When Hf4GaS8 in #216 (lattice parameters set to Ti4GaS8 values) is calculated with LAK, the calculated band gap is 0.0 eV. When HfMn3Ga8 in #156 is calculated with DFT (r2SCAN), the average volume per atom is 16 Å³/atom.